Calculated properties

HSE06-D3(BJ)//r2SCAN+rVV10 predicts that the reaction O-H* + Hf(NMe2)4 → O-Hf(NMe2)3* + HNMe2 (Hf(NMe2)4 = tetrakis(dimethylamido)hafnium) at a full inhibitor layer of acetic acid (bound by AcOH + OH* → C2H3O2* + H2O; 3.4 per nm²), less one molecule per cell, on a-SiO<sub>2</sub> (4.1 OH/nm²) (1.45 nm² cell) (remark: not checked against measurements; from a constrained structure, not a true saddle; one patch of a glass that a learned potential made; the slab has a lower form) has an E<sub>TS</sub> relative to the separated reactants of -0.81 eV and an activation barrier from the adsorbed state of 0.08 eV.
ωB97M-V//r2SCAN+rVV10 gives the reaction [C2H3O2]* + Mo(C6H6)2 → [C2H3O2]Mo(C6H6)* + C6H6 at a full inhibitor layer of acetic acid (bound by AcOH + NH2* → C2H3O2* + NH3; 4.3 per nm²), less one molecule per cell, on amorphous Si3N4 with 4.3 NH2 and 4.3 NH per nm² (1.16 nm² cell) (remark: not checked against measurements; a structure isn't fully relaxed; from a constrained structure, not a true saddle; its edge-sharing tetrahedra may be unusually reactive; one patch of a glass that a learned potential made; the slab has a lower form; the true top may be higher) an E<sub>TS</sub> relative to the separated reactants of -0.19 eV.
r2SCAN+rVV10 gives the reaction [C4H10O3P]H* + Mo(NtBu)2(NMe2)2 → [C4H10O3P]Mo(NtBu)2(NMe2)* + HNMe2 (Mo(NtBu)2(NMe2)2 = bis(tert-butylimido)bis(dimethylamido)molybdenum) at a full inhibitor layer of butylphosphonic acid (bound by BuPO3H2 → PC4H10O3* + ½ H2; 5.4 per nm²), less one molecule per cell, on pristine W(110) (1.48 nm² cell) (remark: not checked against measurements; from a constrained structure, not a true saddle; other bonds change too; the reference layer relaxed to a lower form; the top may be a constrained point on the way into the layer) an E<sub>TS</sub> relative to the separated reactants of 0.27 eV and an activation barrier from the adsorbed state of 0.95 eV.
optB88-vdW//r2SCAN+rVV10 predicts that the reaction [C5H5N]* + Ru(tmm)(CO)3 → [C5H5N]Ru(tmm)(CO)2* + CO (Ru(tmm)(CO)3 = tricarbonyl(trimethylenemethane)ruthenium) at a full inhibitor layer of pyridine (bound by pyridine → pyridine*; 2.5 per nm²) on pristine Ru(0001) (1.57 nm² cell) (remark: not checked against measurements; an unconfirmed saddle) has an E<sub>TS</sub> relative to the separated reactants of 1.02 eV and an activation barrier from the adsorbed state of 1.76 eV.